Computed values

Calculations on NaCl-type MgO supercell (16 f.u.) with 2 Al substituting for Mg and 2 N substituting for O (lowest arrangement found, stress-free, space group Fmmm) with r2SCAN+rVV10 (remark: not checked against measurements) yield an average bond length dav of Mg of 2.096 Å, a minimum first-shell bond length R_min of Mg of 2.066 Å, an effective number of neighbours coordinating magnesium of 6, a Δr_max(Mg) from the ideal site of 0.05 Å, an average bond length dav of Al of 2.011 Å and a minimum first-shell bond length R_min of Al of 1.942 Å.